Computed values

Compound & Space group & Functional & Result \\
\hline
Rb₃WF₇ & P4/mbm & HSE & size of the largest magnetic moment inside any tungsten atomic sphere 0.91 μ_B \\
V₂Te₂O₇F₂ & P1̄ & HSE & size of the largest magnetic moment inside any vanadium atomic sphere 0.72 μ_B; size of the largest magnetic moment inside any oxygen atomic sphere 0.10 μ_B \\
SrCo₂Si₂ & Fddd & HSE & size of the largest magnetic moment inside any cobalt atomic sphere 1.06 μ_B \\
Ag₂NiFeF₇ & Imma & HSE & size of the largest magnetic moment inside any iron atomic sphere 4.10 μ_B; size of the largest magnetic moment inside any nickel atomic sphere 1.74 μ_B; size of the largest magnetic moment inside any fluorine atomic sphere 0.14 μ_B \\
CoAuTe₂ & R3̄m & HSE & size of the largest magnetic moment inside any cobalt atomic sphere 0.20 μ_B \\
KGaUBr₆ & P3̄1c & HSE & size of the largest magnetic moment inside any uranium atomic sphere 1.95 μ_B \\
Ni₃Co₂Sb(PO₄)₆ & P1 & HSE & size of the largest magnetic moment inside any cobalt atomic sphere 2.66 μ_B; size of the largest magnetic moment inside any nickel atomic sphere 1.88 μ_B; size of the largest magnetic moment inside any oxygen atomic sphere 0.30 μ_B \\
YCu6O8Cl & Fm-3m & HSE & size of the largest magnetic moment inside any copper atomic sphere 0.72 μ_B \\
Mn₂Fe₃Sn(PO₄)₆ & P1 & HSE & size of the largest magnetic moment inside any manganese atomic sphere 4.26 μ_B; size of the largest magnetic moment inside any iron atomic sphere 4.03 μ_B \\
MgTi₃Se₆ & P2₁/m & HSE & size of the largest magnetic moment inside any titanium atomic sphere 0.84 μ_B \\
Cu3Co3Te2O12 & I213 & HSE & size of the largest magnetic moment inside any cobalt atomic sphere 2.61 μ_B; size of the largest magnetic moment inside any copper atomic sphere 0.76 μ_B \\
Cs₂NaWCl₆ & Fm3̄m & HSE & size of the largest magnetic moment inside any tungsten atomic sphere 1.86 μ_B \\
FrV(SO₄)₂ & P3̄ & HSE & size of the largest magnetic moment inside any vanadium atomic sphere 1.58 μ_B \\
BaCaMnF₇ & P2₁/c & HSE & size of the largest magnetic moment inside any manganese atomic sphere 3.26 μ_B \\
Mn2SiO3(OH)2·H2O & Pca21 & HSE & size of the largest magnetic moment inside any manganese atomic sphere 4.23 μ_B \\
BaAuN & C2/m & HSE & size of the largest magnetic moment inside any nitrogen atomic sphere 0.24 μ_B \\
Li₁₂Mn₂O₉ & P1 & HSE & size of the largest magnetic moment inside any manganese atomic sphere 3.12 μ_B \\
LiV2F6 & P42/mnm & HSE & size of the largest magnetic moment inside any vanadium atomic sphere 1.92 μ_B \\
Mg₃Cr₂O₈ & C222₁ & HSE & size of the largest magnetic moment inside any chromium atomic sphere 0.81 μ_B \\
Y₂PdSi₂ & C2/m & HSE & size of the largest magnetic moment inside any yttrium atomic sphere 0.17 μ_B \\
K₄CuV₅O₁₅Cl & P4 & HSE & size of the largest magnetic moment inside any copper atomic sphere 0.78 μ_B \\
Mn₃Fe(PO₄)₄ & Pm & HSE & size of the largest magnetic moment inside any iron atomic sphere 4.01 μ_B; size of the largest magnetic moment inside any manganese atomic sphere 3.29 μ_B \\
BaYCuCoO₅ & P4/nmm & HSE & size of the largest magnetic moment inside any cobalt atomic sphere 2.82 μ_B; size of the largest magnetic moment inside any copper atomic sphere 0.68 μ_B; size of the largest magnetic moment inside any oxygen atomic sphere 0.30 μ_B \\
Sr2Ti2As2OF2 & I4/mmm & HSE & size of the largest magnetic moment inside any titanium atomic sphere 0.54 μ_B \\